First-principles data

compound; space group; system; theory; remark; result
Au4GaMn; Cmmm, #65; -; HSE12; -; "density of states within about 0.2 eV of the Fermi level 0.218 states/eV per atom; spin polarisation near the Fermi level -9.54 %; largest spin moment on one atom 4.523 μB"
Al5Re2TaTi; Cm, #8; fixed TiAl5TaMn2 cell; optPBE-vdW; -; density of states within about 0.2 eV of the Fermi level 0.503 states/eV per atom
anti-CdI2-type dititanium monoxide; -; -1% [1-100] uniaxial strain; SCAN; -; "density of states within about 0.2 eV of the Fermi level 0.330 states/eV per atom; mean Fermi velocity 4.196 10⁵ m/s"
CaSe2Y; P6_3/mmc, #194; -; PBEsol; -; "density of states within about 0.2 eV of the Fermi level 0.377 states/eV per atom; shear modulus (Hill average) 37.39 GPa; Young's modulus (Hill average) 94.30 GPa; energy relative to the R-3m structure 47.34 meV/atom; Poisson's ratio (Hill average) 0.261; longitudinal speed of sound in a polycrystal 4.843 km/s"
AuCdP; P6_3/mmc, #194; -; TM; -; density of states within about 0.2 eV of the Fermi level 0.272 states/eV per atom
B4CrMoNb4; P4/m, #83; fixed Nb4CrFeB4 cell; LDA; -; density of states within about 0.2 eV of the Fermi level 0.323 states/eV per atom
W; Pm-3n; -1.5% uniaxial strain along [110]; AM05; doubtful; density of states within about 0.2 eV of the Fermi level 0.365 states/eV per atom
CaFeSb2; P4/nmm, #129; under 2 GPa pressure; PBEsol; -; "density of states within about 0.2 eV of the Fermi level 0.692 states/eV per atom; largest spin moment on one atom 1.530 μB; magnetocrystalline anisotropy per volume (positive for an easy axis) -0.401 MJ/m³; orbital moment of the most magnetic element 0.089 μB"